We ran r²SCAN shifted to the HSE06 gap on HfCaO3 [R-3, rhombohedral] and found that its onset of direct absorption at 1 per μm is 6.84 eV, its computed onset above band gap is 0.16 eV, its onset of direct absorption at 10 per μm is 6.95 eV, its direct absorption at 589 nm is 0.00 per μm and its efficiency of an ideal solar cell 0.5 μm thick by direct absorption is 0.0 %.
We ran r²SCAN shifted to the HSE06 gap on Nb3O7F [Cmmm, orthorhombic] and found that its onset of direct absorption at 1 per μm is 3.73 eV, its computed onset above band gap is 0.77 eV, its onset of direct absorption at 10 per μm is 3.97 eV, its direct absorption at 589 nm is 0.00 per μm and its efficiency of an ideal solar cell 0.5 μm thick by direct absorption is 0.4 %.
When C2H3O3PPb [R-3, rhombohedral] is calculated with r²SCAN+rVV10 shifted to the HSE06 gap, the onset of direct absorption at 1 per μm is 5.25 eV, the computed onset above band gap is 0.18 eV, the onset of direct absorption at 10 per μm is 5.52 eV, the direct absorption at 589 nm is 0.00 per μm and the efficiency of an ideal solar cell 0.5 μm thick by direct absorption is 0.0 %.
When C15H19AgBrN3O [P-1] is calculated with r²SCAN+rVV10 shifted to the HSE06 gap, the onset of direct absorption at 1 per μm is 4.20 eV, the computed onset above band gap is 0.39 eV, the onset of direct absorption at 10 per μm is 5.45 eV, the direct absorption at 589 nm is 0.00 per μm and the efficiency of an ideal solar cell 0.5 μm thick by direct absorption is 0.1 %.
When TiPb2F8 [C2/m, monoclinic] is calculated with r²SCAN shifted to the HSE06 gap, the onset of direct absorption at 1 per μm is 4.66 eV, the computed onset above band gap is 0.01 eV, the onset of direct absorption at 10 per μm is 4.88 eV, the direct absorption at 589 nm is 0.00 per μm and the efficiency of an ideal solar cell 0.5 μm thick by direct absorption is 0.0 %.
When CoBiTeO6 [P-31c, trigonal] is calculated with r²SCAN+U shifted to the HSE06 gap, the onset of direct absorption at 1 per μm is 3.41 eV, the computed onset above band gap is 0.18 eV, the onset of direct absorption at 10 per μm is 3.76 eV, the direct absorption at 589 nm is 0.00 per μm and the efficiency of an ideal solar cell 0.5 μm thick by direct absorption is 1.6 %.
We ran r²SCAN shifted to the HSE06 gap on TcCs2H9 [P-62m, hexagonal] and found that its onset of direct absorption at 1 per μm is 5.87 eV, its computed onset above band gap is 0.13 eV, its onset of direct absorption at 10 per μm is 6.05 eV, its direct absorption at 589 nm is 0.00 per μm and its efficiency of an ideal solar cell 0.5 μm thick by direct absorption is 0.0 %.
When KLiPaCl6 [P-31c] is calculated with r²SCAN+rVV10 shifted to the HSE06 gap, the onset of direct absorption at 1 per μm is 4.86 eV, the computed onset above band gap is 1.39 eV, the onset of direct absorption at 10 per μm is 5.02 eV, the direct absorption at 589 nm is 0.00 per μm and the efficiency of an ideal solar cell 0.5 μm thick by direct absorption is 0.2 %.